When Al_Ga near the a-HfO2/a-InGa3Zn2O8 interface (0.6 Å into the amorphous InGa3Zn2O8 from interface 2, at a site bonded to 4 O) is calculated with r2SCAN meta-GGA (remark: one site in one model; shallow levels aren't counted), the thermodynamically stable charge state for all Fermi levels in the gap of amorphous InGa3Zn2O8 is 0.00 e.

We ran r2SCAN meta-GGA on W_Ga near the a-Al2O3/a-InGa3Zn2O8 interface (6.4 Å into the amorphous InGa3Zn2O8 from interface 1) (remark: one site in one model; shallow levels aren't counted; includes a wider rearrangement of the stack) and found that its thermodynamically stable charge state for all Fermi levels in the gap of amorphous InGa3Zn2O8 is 3 e.